DFT results

compound & space group & method & C44 [GPa] & Poisson's ratio (Hill) & aggregate compressional wave velocity V_P [km s⁻¹] & shear sound speed (polycrystalline) [km s⁻¹] & θ_D from elastic constants [K] \\
\hline
intermetallic Nb2Zn & #129 & PET-OMAD-S (machine-learned potential) & 8.44 & 0.440 & 4.309 & 1.411 & 187.3 \\
LiHfRhPb & F-43m & DFT (PBEsol) & 80.24 & 0.304 & 4.141 & 2.197 & 285.6 \\
yttrium cobalt platinum boride (Y2CoPtB) & #123 & MACE-MPA-0 (machine-learned potential) & 14.28 & 0.342 & 4.358 & 2.134 & 269.5 \\
ordered Hf1.5Zr0.5BiP & #156 & PET-OMAD-S (machine-learned potential) & 104.9 & 0.280 & 4.217 & 2.330 & 280.8 \\